AgIrO3 (Pn-3); r2SCAN; net magnetic moment μ: 0.0 μ_B/atom
lithium aluminate (Fd-3m); a fit to the RPA's screening (on r²SCAN's bands); inverse screening length μ: 1.49 Å⁻¹
Lu3Cu3Sb4 (I-43d); r²SCAN+rVV10; shear modulus μ: 58 GPa; elastic modulus (E): 144 GPa
CuPN2 (I-42d); an optimally tuned hybrid (PBE-based); tuned short-range exact-exchange mixing parameter: 27.7 %; Wannier spread Ω of the orbital used for tuning: 2.08 Å²
Er5Rh2B8 (P-3m1); r2SCAN (remark: 4f moments left out); net magnetic moment μ: 0.0 μ_B/atom
CaNi5Pt42 (C2/m); r2SCAN; E_f: -0.1 eV/atom
Co2SiP(210) slab (P2_1/c), spin-paired calculation; r2SCAN; surface energy γ: 2.0 J/m²
GdYGaHf3N3 (C2/m); r2SCAN; mean atomic volume: 16 Å^3/atom
ZrRuSb (F-43m), (110) surface; r2SCAN; vacuum work function: 3.9 eV
EuGe15SiTe31 (P1); r²SCAN+rVV10; mean atomic volume: 33 Å^3/atom
Ag3HgAl2 (P-6m2), (0001) surface; r2SCAN; surface energy γ: 0.7 J/m²
Mg6ScZr5N12 (I-4m2); r2SCAN; E_f: -1.5 eV/atom